Relaxed structures from a DFT study of these cases:
- a Ge vacancy with added H near the interface of pseudomorphic Si0.5Ge0.5 on Si(001)
- a Ge vacancy near the interface of pseudomorphic Si0.5Ge0.5 on Si(001)

They can include metastable forms and reference structures, such as a clean host or a free molecule. Learned potentials proposed many of the starting structures, and made any amorphous part.

A periodic cell (Ge59HSi180, charge -3), relaxed in r2SCAN:
240
Lattice="12.174 0 0 0 12.174 0 0 0 33.1968" pbc="T T T"
Ge 7.908 0.597 0.706
Si 11.588 1.82 0.692
Si 3.044 3.025 0.745
Si 6.671 4.266 0.687
Ge 10.343 5.47 0.682
Ge 1.833 6.671 0.732
Si 5.465 7.966 0.702
Ge 9.117 9.161 0.716
Ge 0.626 10.313 0.715
Si 4.267 11.574 0.74
Ge 0.026 0.024 2.128
Si 3.652 1.21 2.126
Ge 7.249 2.453 2.126
Ge 10.993 3.629 2.119
Si 2.415 4.818 2.13
Ge 6.071 6.109 2.07
Ge 9.784 7.315 2.145
Si 1.227 8.498 2.139
Si 4.893 9.765 2.11
Si 8.483 10.96 2.139
Si 1.867 0.616 3.531
Si 5.443 1.793 3.534
Ge 9.123 3.044 3.542
Si 0.626 4.26 3.537
Ge 4.228 5.479 3.522
Ge 7.897 6.726 3.542
Si 11.637 7.876 3.532
Ge 3.058 9.149 3.522
Si 6.685 10.362 3.521
Ge 10.319 11.557 3.521
Si 0.026 6.064 4.908
Si 3.647 7.311 4.923
Si 7.282 8.561 4.906
Ge 10.993 9.698 4.915
Si 2.47 11.003 4.917
Si 6.087 12.171 4.91
Ge 9.724 1.21 5.007
Ge 1.224 2.429 4.958
Ge 4.863 3.62 4.962
Ge 8.496 4.875 4.987
Si 7.849 0.622 6.347
Ge 1.847 6.661 6.335
Ge 5.476 7.905 6.313
Ge 9.118 9.084 6.324
Ge 0.65 10.405 6.34
Si 4.278 11.587 6.285
Si 11.576 1.818 6.387
Si 3.036 3.059 6.383
Si 6.684 4.224 6.377
Ge 10.396 5.479 6.369
Ge 3.682 1.209 7.739
Si 7.273 2.424 7.743
Si 10.993 3.623 7.744
Ge 4.854 9.778 7.73
Ge 8.544 10.977 7.723
Si 0.013 0.028 7.779
Si 2.46 4.848 7.774
Ge 6.088 6.056 7.782
Si 9.716 7.288 7.77
Ge 1.19 8.515 7.765
Si 1.848 0.594 9.132
Ge 9.129 3.052 9.111
Si 7.936 6.684 9.148
Si 10.383 11.528 9.125
Si 5.488 1.876 9.166
Ge 0.618 4.254 9.184
Si 4.25 5.439 9.176
Ge 11.52 7.87 9.211
Ge 3.031 9.133 9.203
Ge 6.705 10.378 9.178
Ge 9.751 1.165 10.513
Si 1.311 2.388 10.518
Si 2.412 10.994 10.547
Ge 6.136 0.09 10.604
Si 4.852 3.647 10.575
Ge 8.618 4.926 10.588
Si 12.089 6.032 10.632
Ge 3.628 7.237 10.619
Ge 7.309 8.494 10.578
Si 10.913 9.745 10.555
Ge 11.66 1.742 11.876
Ge 0.587 10.36 11.944
Si 7.981 0.67 12.031
Si 3.034 3.059 11.968
Ge 6.724 4.236 11.956
Si 1.753 6.59 11.97
Si 5.477 7.871 11.979
Si 9.125 9.179 11.971
Ge 4.229 11.618 11.957
Ge 10.454 5.199 12.222
H 11.25 3.063 12.559
Ge 9.678 7.277 13.299
Ge 1.184 8.456 13.338
Ge 4.884 9.729 13.339
Si 8.582 10.999 13.348
Si 3.713 1.294 13.354
Si 7.585 2.534 13.411
Si 2.189 4.76 13.392
Ge 6 6.05 13.421
Si 0.02 12.169 13.388
Ge 1.865 0.666 14.748
Ge 5.62 1.888 14.733
Si 9.531 3.257 14.73
Si 0.156 4.133 14.687
Si 4.081 5.409 14.751
Si 7.892 6.664 14.776
Ge 11.481 7.938 14.792
Ge 3.042 9.078 14.776
Ge 6.745 10.393 14.756
Si 10.373 11.598 14.761
Ge 9.754 1.298 16.127
Si 4.86 3.678 16.143
Si 8.55 4.866 16.141
Si 6.105 0.033 16.169
Ge 1.167 2.525 16.162
Ge 12.124 6.027 16.152
Si 3.626 7.233 16.166
Ge 7.307 8.495 16.172
Si 10.939 9.8 16.172
Ge 2.441 10.966 16.181
Si 7.918 0.629 17.527
Si 3.065 3.053 17.531
Si 6.697 4.285 17.494
Si 1.806 6.677 17.533
Si 5.44 7.889 17.537
Si 4.295 11.584 17.546
Si 11.569 1.813 17.592
Si 10.297 5.495 17.583
Si 9.146 9.156 17.555
Si 0.579 10.362 17.557
Si 3.654 1.228 18.902
Si 7.293 2.456 18.878
Si 10.939 3.656 18.916
Si 2.441 4.868 18.903
Si 6.088 6.085 18.898
Si 9.734 7.329 18.927
Si 1.203 8.515 18.889
Si 4.863 9.734 18.892
Si 8.516 10.978 18.903
Si 12.17 12.172 18.939
Si 1.833 0.613 20.275
Si 5.481 1.837 20.26
Si 9.112 3.051 20.269
Si 0.606 4.261 20.263
Si 4.262 5.486 20.266
Si 7.903 6.712 20.272
Si 11.567 7.918 20.278
Si 3.032 9.137 20.255
Si 6.69 10.348 20.261
Si 10.336 11.569 20.284
Si 6.083 0.004 21.622
Si 9.724 1.226 21.635
Si 1.214 2.44 21.631
Si 4.868 3.658 21.628
Si 8.514 4.879 21.63
Si 0.003 6.087 21.632
Si 3.648 7.313 21.625
Si 7.294 8.529 21.635
Si 10.951 9.742 21.64
Si 2.434 10.958 21.631
Si 7.905 0.607 22.994
Si 11.558 1.833 22.991
Si 3.041 3.049 22.989
Si 6.691 4.269 22.992
Si 10.346 5.481 22.991
Si 1.826 6.704 22.992
Si 5.471 7.92 22.994
Si 9.125 9.129 22.997
Si 0.606 10.357 22.995
Si 4.259 11.57 22.988
Si 12.168 0.007 24.355
Si 3.648 1.222 24.352
Si 7.299 2.438 24.352
Si 10.953 3.657 24.356
Si 2.434 4.875 24.352
Si 6.082 6.092 24.357
Si 9.735 7.304 24.356
Si 1.212 8.527 24.355
Si 4.866 9.745 24.354
Si 8.518 10.957 24.358
Si 1.822 0.618 25.715
Si 5.475 1.828 25.715
Si 9.126 3.044 25.716
Si 0.608 4.269 25.715
Si 4.257 5.481 25.718
Si 7.911 6.695 25.72
Si 11.561 7.918 25.719
Si 3.04 9.137 25.715
Si 6.692 10.347 25.719
Si 10.345 11.568 25.719
Si 6.083 0.001 27.076
Si 9.736 1.219 27.081
Si 1.216 2.444 27.079
Si 4.868 3.652 27.077
Si 8.518 4.866 27.081
Si 12.171 6.092 27.081
Si 3.646 7.308 27.075
Si 7.301 8.521 27.08
Si 10.952 9.743 27.084
Si 2.431 10.964 27.073
Si 7.907 0.609 28.439
Si 11.566 1.831 28.441
Si 3.044 3.048 28.441
Si 6.693 4.256 28.444
Si 10.346 5.478 28.442
Si 1.824 6.703 28.443
Si 5.473 7.909 28.436
Si 9.125 9.133 28.445
Si 0.61 10.356 28.438
Si 4.256 11.568 28.437
Si 0.009 0.007 29.803
Si 3.648 1.219 29.803
Si 7.297 2.428 29.81
Si 10.957 3.653 29.807
Si 2.438 4.876 29.804
Si 6.078 6.082 29.803
Si 9.73 7.303 29.803
Si 1.218 8.534 29.803
Si 4.866 9.736 29.793
Si 8.516 10.962 29.806
Si 1.835 0.608 31.179
Si 5.465 1.827 31.174
Si 9.129 3.038 31.165
Si 0.618 4.256 31.164
Si 4.26 5.48 31.18
Si 7.898 6.696 31.166
Si 11.561 7.919 31.154
Si 3.049 9.135 31.167
Si 6.683 10.35 31.16
Si 10.354 11.575 31.156
Si 9.767 1.222 32.529
Si 1.235 2.438 32.543
Si 4.846 3.646 32.546
Si 8.483 4.854 32.515
Si 0.006 6.091 32.497
Si 3.669 7.318 32.532
Si 7.278 8.523 32.52
Si 10.956 9.747 32.505
Si 2.472 10.96 32.538
Si 6.055 12.164 32.524

A periodic cell (Ge59HSi180, charge -3), relaxed in r2SCAN:
240
Lattice="12.174 0 0 0 12.174 0 0 0 33.1968" pbc="T T T"
Ge 7.911 0.6 0.705
Si 11.591 1.824 0.691
Si 3.047 3.028 0.746
Si 6.674 4.271 0.691
Ge 10.345 5.475 0.684
Ge 1.835 6.674 0.735
Si 5.466 7.97 0.704
Ge 9.12 9.165 0.716
Ge 0.627 10.317 0.713
Si 4.269 11.578 0.741
Ge 0.031 0.029 2.127
Si 3.657 1.215 2.127
Ge 7.254 2.457 2.126
Ge 10.999 3.634 2.119
Si 2.42 4.821 2.132
Ge 6.078 6.118 2.074
Ge 9.788 7.322 2.148
Si 1.228 8.505 2.138
Si 4.895 9.769 2.112
Si 8.487 10.966 2.138
Si 1.869 0.626 3.531
Si 5.449 1.796 3.535
Ge 9.129 3.049 3.542
Si 0.631 4.266 3.538
Ge 4.236 5.483 3.523
Si 11.64 7.886 3.535
Ge 3.055 9.161 3.522
Si 6.69 10.371 3.521
Ge 10.323 11.568 3.52
Ge 7.903 6.742 3.55
Si 6.093 0.002 4.913
Si 0.031 6.073 4.907
Si 3.645 7.319 4.915
Si 7.294 8.582 4.918
Ge 10.999 9.712 4.916
Si 2.476 11.017 4.92
Ge 9.732 1.219 5.01
Ge 1.229 2.437 4.962
Ge 4.873 3.622 4.964
Ge 8.502 4.882 4.984
Si 7.857 0.627 6.347
Ge 1.854 6.664 6.335
Ge 5.47 7.928 6.299
Ge 9.13 9.125 6.342
Ge 0.651 10.435 6.341
Si 4.282 11.604 6.291
Si 11.582 1.828 6.395
Si 3.047 3.06 6.383
Si 6.697 4.226 6.378
Ge 10.401 5.489 6.365
Si 7.285 2.421 7.745
Si 10.997 3.639 7.747
Ge 6.067 6.071 7.749
Ge 1.215 8.543 7.742
Ge 4.864 9.794 7.732
Si 0.02 0.047 7.801
Ge 3.676 1.218 7.755
Si 2.468 4.846 7.772
Si 9.722 7.304 7.756
Ge 8.579 11.025 7.765
Ge 9.154 3.013 9.119
Si 7.901 6.735 9.098
Si 1.84 0.625 9.163
Si 5.499 1.877 9.164
Ge 0.644 4.213 9.184
Si 4.258 5.44 9.174
Ge 11.531 7.932 9.171
Ge 3.041 9.151 9.205
Ge 6.717 10.403 9.178
Si 10.405 11.618 9.2
Ge 8.482 4.915 10.469
Si 0.033 6.093 10.529
Ge 6.158 0.105 10.614
Si 1.249 2.367 10.602
Si 4.857 3.641 10.571
Ge 3.643 7.245 10.609
Ge 7.309 8.514 10.576
Si 10.928 9.777 10.56
Si 2.42 11.009 10.551
Ge 9.884 1.273 10.672
Ge 10.324 5.575 11.861
Si 8.014 0.685 12.034
Si 3.044 3.046 11.951
Ge 6.709 4.222 11.976
Si 1.79 6.593 11.985
Si 5.482 7.879 11.976
Si 9.127 9.204 11.964
Ge 0.595 10.383 11.952
Ge 4.244 11.624 11.96
Ge 11.674 2.105 12.218
H 10.643 4.315 12.669
Si 0.018 0.046 13.346
Ge 1.193 8.465 13.329
Ge 4.888 9.73 13.341
Si 3.71 1.289 13.36
Si 7.579 2.519 13.433
Si 2.197 4.733 13.38
Ge 5.987 6.051 13.417
Ge 9.65 7.345 13.365
Si 8.59 11.011 13.359
Si 0.139 3.99 14.574
Ge 1.867 0.609 14.74
Ge 5.609 1.876 14.742
Si 4.075 5.395 14.749
Si 10.409 11.58 14.746
Si 9.484 3.221 14.792
Si 7.866 6.631 14.795
Ge 11.523 7.9 14.806
Ge 3.05 9.058 14.777
Ge 6.751 10.383 14.757
Ge 9.753 1.25 16.14
Ge 1.151 2.466 16.135
Si 4.845 3.665 16.146
Ge 12.12 5.92 16.094
Si 6.102 0.018 16.172
Si 8.512 4.84 16.176
Si 3.619 7.212 16.167
Ge 7.303 8.483 16.177
Si 10.943 9.774 16.165
Ge 2.449 10.935 16.187
Si 7.909 0.61 17.535
Si 3.035 3.042 17.513
Si 6.663 4.274 17.519
Si 1.781 6.641 17.507
Si 5.43 7.874 17.539
Si 11.562 1.792 17.593
Si 10.297 5.472 17.57
Si 9.149 9.137 17.553
Si 0.579 10.337 17.555
Si 4.294 11.567 17.55
Si 3.639 1.217 18.89
Si 7.283 2.44 18.884
Si 10.932 3.639 18.913
Si 2.427 4.853 18.896
Si 6.072 6.076 18.913
Si 9.736 7.307 18.919
Si 1.195 8.484 18.876
Si 4.86 9.719 18.896
Si 8.513 10.957 18.905
Si 12.166 12.15 18.937
Si 3.023 9.115 20.247
Si 1.826 0.597 20.272
Si 5.465 1.824 20.256
Si 9.106 3.036 20.269
Si 0.597 4.246 20.262
Si 4.244 5.473 20.269
Si 7.902 6.697 20.27
Si 11.563 7.901 20.276
Si 6.687 10.33 20.263
Si 10.332 11.553 20.284
Si 9.72 1.211 21.634
Si 1.208 2.425 21.629
Si 4.859 3.646 21.627
Si 8.51 4.866 21.629
Si 12.171 6.073 21.632
Si 3.638 7.3 21.627
Si 7.294 8.514 21.636
Si 10.948 9.726 21.639
Si 2.429 10.941 21.624
Si 6.075 12.165 21.617
Si 7.898 0.596 22.99
Si 11.553 1.821 22.99
Si 3.034 3.036 22.989
Si 6.685 4.257 22.99
Si 10.341 5.469 22.991
Si 1.818 6.692 22.994
Si 5.466 7.907 22.991
Si 9.122 9.118 22.997
Si 0.602 10.345 22.993
Si 4.253 11.555 22.985
Si 3.644 1.209 24.349
Si 7.295 2.428 24.35
Si 10.949 3.646 24.356
Si 2.43 4.864 24.352
Si 6.078 6.081 24.356
Si 9.733 7.294 24.357
Si 1.208 8.518 24.356
Si 4.863 9.733 24.352
Si 8.514 10.948 24.356
Si 12.165 12.171 24.353
Si 1.819 0.609 25.714
Si 5.471 1.819 25.713
Si 9.122 3.036 25.715
Si 0.603 4.261 25.716
Si 4.254 5.472 25.717
Si 7.907 6.687 25.72
Si 11.558 7.911 25.72
Si 3.037 9.129 25.714
Si 6.689 10.339 25.717
Si 10.341 11.561 25.718
Si 9.735 1.213 27.08
Si 1.214 2.437 27.078
Si 4.866 3.645 27.076
Si 8.516 4.86 27.081
Si 12.17 6.086 27.082
Si 3.645 7.301 27.075
Si 7.3 8.514 27.079
Si 10.95 9.737 27.084
Si 2.43 10.957 27.073
Si 6.081 12.168 27.075
Si 7.905 0.605 28.438
Si 11.564 1.827 28.44
Si 3.042 3.045 28.441
Si 6.691 4.252 28.443
Si 10.344 5.474 28.442
Si 1.823 6.699 28.443
Si 5.471 7.904 28.436
Si 9.123 9.129 28.445
Si 0.608 10.352 28.438
Si 4.255 11.564 28.438
Si 0.009 0.005 29.803
Si 3.649 1.217 29.803
Si 7.298 2.425 29.809
Si 10.958 3.65 29.807
Si 2.439 4.873 29.804
Si 6.078 6.079 29.803
Si 9.729 7.3 29.804
Si 1.218 8.531 29.803
Si 4.866 9.733 29.792
Si 8.516 10.96 29.806
Si 1.835 0.608 31.178
Si 5.466 1.828 31.175
Si 9.129 3.038 31.165
Si 0.618 4.256 31.164
Si 4.26 5.48 31.18
Si 7.898 6.696 31.167
Si 11.562 7.918 31.154
Si 3.049 9.135 31.166
Si 6.683 10.35 31.16
Si 10.354 11.575 31.155
Si 9.769 1.223 32.528
Si 1.238 2.439 32.543
Si 4.85 3.649 32.549
Si 8.486 4.855 32.516
Si 0.008 6.092 32.498
Si 3.67 7.319 32.533
Si 7.279 8.525 32.522
Si 10.957 9.748 32.504
Si 2.474 10.961 32.538
Si 6.057 12.165 32.524

A periodic cell (Ge59HSi180, charge -2, net moment 1 μB), relaxed in r2SCAN:
240
Lattice="12.174 0 0 0 12.174 0 0 0 33.1968" pbc="T T T"
Ge 7.907 0.589 0.709
Si 11.586 1.811 0.695
Si 3.04 3.015 0.749
Si 6.67 4.259 0.689
Ge 10.341 5.465 0.685
Ge 1.829 6.664 0.731
Si 5.462 7.957 0.702
Ge 9.117 9.154 0.715
Ge 0.626 10.304 0.718
Si 4.266 11.565 0.742
Ge 0.02 0.011 2.132
Si 3.646 1.197 2.131
Ge 7.247 2.446 2.126
Ge 10.99 3.62 2.119
Si 2.408 4.81 2.129
Ge 6.068 6.102 2.07
Ge 9.779 7.309 2.147
Si 1.225 8.488 2.143
Si 4.889 9.753 2.112
Si 8.481 10.951 2.14
Si 1.858 0.599 3.538
Si 5.441 1.78 3.532
Ge 9.121 3.033 3.543
Si 0.621 4.248 3.539
Ge 4.222 5.469 3.517
Ge 7.893 6.718 3.546
Si 11.63 7.869 3.535
Ge 3.056 9.138 3.528
Si 6.684 10.345 3.522
Ge 10.314 11.543 3.529
Si 0.015 6.055 4.907
Si 3.645 7.297 4.926
Si 7.282 8.549 4.919
Ge 10.986 9.685 4.929
Si 2.456 10.982 4.931
Si 6.078 12.152 4.905
Ge 9.719 1.199 5.009
Ge 1.216 2.415 4.96
Ge 4.855 3.61 4.954
Ge 8.494 4.865 4.986
Si 7.839 0.597 6.337
Ge 1.836 6.653 6.329
Ge 5.475 7.888 6.321
Ge 9.117 9.072 6.349
Si 4.269 11.577 6.285
Si 11.568 1.804 6.394
Si 3.033 3.044 6.376
Si 6.676 4.209 6.367
Ge 10.392 5.462 6.374
Ge 0.635 10.386 6.368
Ge 3.656 1.194 7.741
Si 7.254 2.399 7.718
Ge 4.845 9.766 7.726
Ge 8.548 10.977 7.74
Si 0 0.019 7.798
Si 10.983 3.608 7.754
Si 2.448 4.839 7.754
Ge 6.091 6.033 7.787
Si 9.72 7.262 7.791
Ge 1.173 8.483 7.789
Si 5.476 1.853 9.147
Ge 9.106 2.987 9.088
Si 1.822 0.614 9.155
Ge 0.633 4.221 9.176
Si 4.23 5.432 9.156
Si 7.939 6.652 9.168
Ge 3.019 9.14 9.2
Ge 6.7 10.356 9.171
Si 10.372 11.544 9.163
Ge 11.509 7.828 9.265
Si 4.815 3.629 10.536
Si 2.388 11.001 10.542
Ge 6.12 0.064 10.589
Ge 9.798 1.195 10.579
Si 1.216 2.37 10.572
Ge 8.571 4.836 10.572
Ge 3.633 7.245 10.594
Ge 7.318 8.476 10.581
Si 10.909 9.739 10.569
Si 12.103 5.95 10.673
Si 3.017 3.037 11.931
Ge 6.659 4.199 11.931
Ge 4.209 11.612 11.948
Si 7.96 0.631 12.002
Ge 11.505 2.175 12.036
Si 1.767 6.632 11.963
Si 5.478 7.868 11.97
Si 9.144 9.116 11.985
Ge 0.551 10.449 11.955
Ge 10.405 5.003 12.198
Si 12.099 0.162 13.312
Si 3.644 1.276 13.347
Si 2.422 4.845 13.349
Ge 9.723 7.175 13.313
Ge 1.188 8.516 13.323
Ge 4.883 9.729 13.329
Si 8.576 10.967 13.338
Si 7.383 2.451 13.388
Ge 6.07 6.063 13.403
H 11.636 3.793 14.181
Si 9.256 3.261 14.556
Ge 1.798 0.645 14.71
Ge 5.5 1.85 14.743
Ge 6.737 10.396 14.747
Si 10.364 11.625 14.721
Si 0.701 4.285 14.839
Si 4.21 5.453 14.774
Si 7.918 6.672 14.784
Ge 11.508 7.948 14.773
Ge 3.048 9.085 14.77
Ge 9.727 1.363 16.027
Si 8.509 4.842 16.12
Si 10.939 9.822 16.139
Si 6.097 0.03 16.168
Ge 1.27 2.466 16.23
Si 4.88 3.679 16.163
Ge 0.016 6.103 16.199
Si 3.653 7.259 16.175
Ge 7.314 8.51 16.164
Ge 2.435 10.974 16.163
Si 7.931 0.655 17.494
Si 11.541 1.853 17.531
Si 6.702 4.294 17.521
Si 10.304 5.469 17.525
Si 5.457 7.907 17.544
Si 9.157 9.17 17.536
Si 0.577 10.37 17.538
Si 4.291 11.587 17.542
Si 3.117 3.062 17.585
Si 1.852 6.72 17.579
Si 12.159 0.029 18.893
Si 3.683 1.224 18.926
Si 7.303 2.457 18.881
Si 10.947 3.669 18.902
Si 2.455 4.884 18.928
Si 6.085 6.095 18.909
Si 9.746 7.319 18.883
Si 1.216 8.552 18.908
Si 4.867 9.748 18.896
Si 8.521 10.998 18.878
Si 6.703 10.362 20.25
Si 1.823 0.626 20.255
Si 5.503 1.839 20.276
Si 9.123 3.057 20.261
Si 0.607 4.272 20.262
Si 4.271 5.497 20.288
Si 7.918 6.717 20.255
Si 11.565 7.919 20.261
Si 3.042 9.159 20.269
Si 10.341 11.584 20.261
Si 6.097 0.006 21.629
Si 9.734 1.232 21.627
Si 1.217 2.447 21.624
Si 4.879 3.663 21.637
Si 8.523 4.887 21.62
Si 0.004 6.097 21.628
Si 3.651 7.328 21.633
Si 7.307 8.538 21.62
Si 10.952 9.751 21.618
Si 2.431 10.979 21.629
Si 7.918 0.613 22.995
Si 11.564 1.836 22.987
Si 3.045 3.053 22.988
Si 6.704 4.275 22.994
Si 10.35 5.487 22.987
Si 1.826 6.71 22.992
Si 5.483 7.929 22.987
Si 9.132 9.14 22.988
Si 0.604 10.36 22.985
Si 4.263 11.58 22.987
Si 4.87 9.751 24.35
Si 12.17 0.009 24.351
Si 3.653 1.228 24.352
Si 7.308 2.443 24.353
Si 10.957 3.661 24.352
Si 2.436 4.879 24.35
Si 6.088 6.1 24.353
Si 9.74 7.312 24.351
Si 1.212 8.534 24.352
Si 8.524 10.962 24.356
Si 1.825 0.617 25.711
Si 5.48 1.833 25.713
Si 9.134 3.047 25.717
Si 0.61 4.271 25.714
Si 4.262 5.483 25.713
Si 7.916 6.701 25.716
Si 11.563 7.921 25.717
Si 3.043 9.138 25.71
Si 6.695 10.352 25.715
Si 10.348 11.571 25.719
Si 6.086 0.004 27.075
Si 9.74 1.221 27.083
Si 1.218 2.443 27.076
Si 4.871 3.656 27.077
Si 8.522 4.87 27.079
Si 12.173 6.094 27.08
Si 3.648 7.309 27.072
Si 7.303 8.525 27.078
Si 10.954 9.745 27.083
Si 2.434 10.964 27.071
Si 7.909 0.61 28.441
Si 11.57 1.829 28.442
Si 3.045 3.047 28.439
Si 6.696 4.257 28.443
Si 10.347 5.478 28.443
Si 1.827 6.701 28.441
Si 5.474 7.908 28.434
Si 9.125 9.134 28.444
Si 0.612 10.354 28.437
Si 4.259 11.568 28.436
Si 0.011 0.004 29.804
Si 3.649 1.217 29.801
Si 7.298 2.428 29.811
Si 10.958 3.651 29.807
Si 2.438 4.873 29.803
Si 6.078 6.081 29.801
Si 9.729 7.302 29.803
Si 1.218 8.531 29.801
Si 4.867 9.735 29.79
Si 8.518 10.961 29.808
Si 1.837 0.603 31.178
Si 5.465 1.824 31.174
Si 9.13 3.034 31.166
Si 0.619 4.251 31.165
Si 4.259 5.475 31.178
Si 7.898 6.692 31.165
Si 11.561 7.915 31.152
Si 3.049 9.13 31.164
Si 6.683 10.346 31.159
Si 10.356 11.57 31.157
Si 9.765 1.216 32.53
Si 1.233 2.43 32.544
Si 4.843 3.642 32.55
Si 8.483 4.85 32.516
Si 0.002 6.087 32.498
Si 3.665 7.313 32.531
Si 7.276 8.519 32.522
Si 10.956 9.741 32.508
Si 2.471 10.953 32.539
Si 6.055 12.16 32.526
